Computed values

Task: estimate the r²SCAN+rVV10 result for Sn2TeI2 [Pnma, no. 62].
Answer: total magnetic moment per atom 0.00 μ_B/atom

Q: What does r2SCAN give for BaPdSe2 [Cmcm, no. 63]?
A: The total magnetic moment per atom is 0.00 μ_B/atom.